First-principles data

crystal & symmetry & case & functional & calculated band gap [eV] & expt. \\
\hline
Nb5 Ti1 & Cmmm, no. 65 & (100)-oriented surface, 4.6 Å thin film & HSEsol & 0.00 & - \\
Sb2Se3 & P21/m & (010) surface, 4.0 Å film & PBEsol & 1.51 & bulk Sb2Se3 (phase not stated): band gap = 1.2 eV (direct, approximate) \\
ordered Sn₀.₂₅Si₀.₂₅Ge₀.₅ & Pmc2₁, no. 26 & (010)-oriented surface, hydrogen-terminated film, 7.1 Å thick & HISS & 1.45 & - \\
La4Sn2O & I4/mmm & (100) surface, 4.8 Å film & r2SCAN & 0.00 & - \\